Calculations on ordered Mg0.5Hg0.5SiP2 (I-4, #82) with r2SCAN meta-GGA yield a bulk modulus of 82 GPa. Calculations on LaFe10Ga3C (Fmm2) with r2SCAN meta-GGA yield a bulk modulus of 132 GPa. Calculations on AgGe2As3 (Cc, #9) with r2SCAN meta-GGA yield a bulk modulus of 64 GPa. With r2SCAN meta-GGA, we obtain for Al2ZrO5 (Cmcm) a bulk modulus of 170 GPa. Calculations on RbLaO2 (R-3m, #166) with r2SCAN meta-GGA yield a bulk modulus of 71 GPa. With r²SCAN+U+rVV10, we obtain for 2H-silver cobalt oxide a bulk modulus of 195 GPa. With r2SCAN meta-GGA, we obtain for LuZn3N3 (P6_3/mmc, #194) a bulk modulus of 163 GPa. Calculations on ScZr2N3 (Immm, #71) with r2SCAN meta-GGA yield a bulk modulus of 248 GPa. With r²SCAN+U+rVV10, we obtain for nickel gallate (Imma, #74) a bulk modulus of 216 GPa. With DFT (PBEsol), we obtain for Y2Ni2Cu (Immm, #71) a bulk modulus of 104 GPa. With r2SCAN meta-GGA, we obtain for SrHf(AsO4)2 (C2/m, #12) a bulk modulus of 58 GPa. With r²SCAN+U, we obtain for Gd3YV4O16 (C222, #21) a bulk modulus of 135 GPa. Calculations on ordered Ga0.2Al0.8Sb (Imm2, #44) with r2SCAN meta-GGA yield a bulk modulus of 55 GPa. With r2SCAN meta-GGA, we obtain for Ti2Ta2In (R-3m) a bulk modulus of 134 GPa. With r2SCAN meta-GGA, we obtain for BaBi4O9 (Cmc2_1, #36) a bulk modulus of 55 GPa. Calculations on CaZr3N4 (I4/mmm) with r²SCAN+rVV10 yield a bulk modulus of 231 GPa.